| compound | symmetry | functional | mean distance from the Se site to its 4 nearest neighbours [Å] |
|---|---|---|---|
| Be3ZnO3Se | Pm | DFT-PBEsol | 2.255 |
| monoclinic Cd7HgSe8 | Cm, no. 8 | DFT-PBEsol | 2.641 |
| monoclinic MgZn7Se8 | Pm, no. 6 | DFT-PBEsol | 2.460 |
| monoclinic Cd3ZnSe4 | Cm, no. 8 | DFT-PBE | 2.631 |
| AgAlSe2 | Pm | DFT-PBEsol | 2.585 |
| monoclinic Mg3ZnSe4 | Cm, no. 8 | DFT-PBE | 2.569 |
| monoclinic MgHg3Se4 | Pm, no. 6 | DFT (r2SCAN) | 2.655 |